According to RPBE, a nickel vacancy in NiAl (Pm-3m, No. 221) (remark: the same calculation in r2SCAN missed its lab check on diffusion in compounds) has an activation barrier for hopping of 2.42 eV and a sum of defect formation energy and migration barrier, stoichiometric crystal at 300 °C of 3.03 eV. At the r2SCAN-D4//PBE0-D3(BJ) level, the gas-phase reaction AlEt3(py) → AlEt3 + pyridine (py: pyridine) (remark: this method missed its lab check) shows a bond strength as the dissociation enthalpy at T = 298 K of 116.3 kJ/mol.